First-principles data

one-shot HSE06 on r2SCAN+rVV10 orbitals and geometries predicts that a cubic HfO₂ (111) slab model (space group P4̄3m, 5 cation layers, no substrate) (at +3% biaxial strain, bare, held to its symmetry) (remark: not checked against measurements; keeps its phase only while its symmetry is held; the k-mesh can miss a band edge) has an ionization energy I at the face with positive polarization charge of 7.44 eV, an IP on the negative side of the polarization of 7.39 eV, an electron affinity E_vac − E_C on the side with positive bound polarization charge of 1.97 eV, an electron affinity E_vac − E_C on the side with negative bound polarization charge of 1.92 eV and a calculated E_gap (counting any surface states) of 5.47 eV.
r2SCAN+rVV10 predicts that a free-standing (101) film of 8 cation layers cut from polar orthorhombic (Pca21) ZrO2 (polar axis c, with 1 × (3 O replaced by 2 N) on each face per 37 Å² cell, faces named by its polarization as cut) (remark: not checked against measurements; the film left that phase as it relaxed, and what it became depends on the search; the k-mesh can miss a band edge) has an ionization energy I at the face with positive polarization charge of 5.29 eV, an IP on the negative side of the polarization of 5.34 eV, an electron affinity E_vac − E_C on the side with positive bound polarization charge of 1.91 eV, an electron affinity E_vac − E_C on the side with negative bound polarization charge of 1.96 eV and a calculated E_gap (counting any surface states) of 3.38 eV.
one-shot HSE06 on r2SCAN+rVV10 orbitals and geometries predicts that a free-standing Hf₀.₅Zr₀.₅O₂ slab (parent phase: polar orthorhombic Pca21, orientation: (010), cation layers: 6) (c is the polar axis, cation planes alternate between Hf and Zr, top and bottom surfaces each carry 2 excess O as peroxide per cell (27 Å²)) (remark: not checked against measurements; the k-mesh can miss a band edge) has a VBM depth below the mean vacuum level of the two faces of 8.77 eV, an electron affinity referenced to the mean vacuum level of the two surfaces of 4.39 eV and a calculated E_gap (counting any surface states) of 4.37 eV.